HSE run on In₂Ag₃LiCl₆ (space group No. 5) (remark: doubtful: it includes the strain energy of another functional's geometry) finished: ΔE_mix vs. Immm Li₂InCl₃ and Immm Ag₂InCl₃ = 1.886 meV per atom